4H-SiC, Mg_Si-B_Si complex, lowest-energy structure taken separately for each charge by r2SCAN (remark: the spin is unsure; not checked against measurements) => relaxation volume (charge 0) 0.8 Å³, slope of the formation energy with tensile biaxial strain in the (001) plane (charge 0) -29 meV/%, slope of the formation energy with tensile strain under uniaxial stress along [100] (charge 0, minimum over orientations) -25 meV/%, slope of the formation energy with tensile strain under uniaxial stress along [100] (charge 0, maximum over orientations) 9 meV/%
zinc-blende InP, point defect Pt_i, in the lowest-energy configuration along its migration path by HSE06 (remark: the same calculation in r2SCAN missed its lab check) => relaxation volume (charge 0) 13.7 Å³
alpha-Al2O3 (#167), Si_Al-Cl_O complex, lowest-energy structure taken separately for each charge by r2SCAN (remark: not checked against measurements) => relaxation volume (charge 0) 19.1 Å³, slope of the formation energy with tensile biaxial strain in the (001) plane (charge 0) -516 meV/%, slope of the formation energy with tensile strain under uniaxial stress along [100] (charge 0, minimum over orientations) -214 meV/%, slope of the formation energy with tensile strain under uniaxial stress along [100] (charge 0, maximum over orientations) -154 meV/%